DFT results

Compound & Case & Theory & Remark & Result \\
\hline
the reaction (CH3)2NNH2* → CH3N(CH2)NH2* + H* on Ru(0001) precovered with 1.9 chd per nm² & 1.59 nm² cell, chd: 1,3-cyclohexadiene & harmonic transition-state theory on r2SCAN+rVV10//rev-vdW-DF2 & the same calculation in rev-vdW-DF2 missed its lab check on clean surfaces' barriers; may be too fast, as any rise to the separated fragments isn't counted & log10 of the forward rate coefficient in s⁻¹ at 200 °C 7.8; log10 of the forward rate coefficient in s⁻¹ at 300 °C 8.7; log10 of the forward rate coefficient in s⁻¹ at 400 °C 9.2 \\
Ir(cyclo[CCHCHCHCH])(cod)* → Ir(cod)* + cyclo[CCHCHCHCH]* on Ir(211) & cod: 1,5-cyclooctadiene & harmonic transition-state theory on r2SCAN+rVV10//rev-vdW-DF2 & the same calculation in rev-vdW-DF2 missed its lab check on barriers; an adsorbate's ring lies on the surface, and has nearly left its metal; no saddle, and the path may rise further & log10 of the forward rate coefficient in s⁻¹ at 200 °C 7.7; log10 of the forward rate coefficient in s⁻¹ at 300 °C 8.6; log10 of the forward rate coefficient in s⁻¹ at 400 °C 9.2 \\
the reaction cyclo[CCHCHCHCH]* + O* → cyclo[CCCHCHCH]* + OH* on Rh(100) & - & harmonic transition-state theory on rev-vdW-DF2 & this method missed its lab check on barriers & log10 of the forward rate coefficient in s⁻¹ per surface site at 200 °C, for unit coverages of the reactants 1.5; log10 of the forward rate coefficient in s⁻¹ per surface site at 300 °C, for unit coverages of the reactants 3.4; log10 of the forward rate coefficient in s⁻¹ per surface site at 400 °C, for unit coverages of the reactants 4.7; 300 °C reverse rate constant per site at unit coverages, log10(k/s⁻¹) 4.4 \\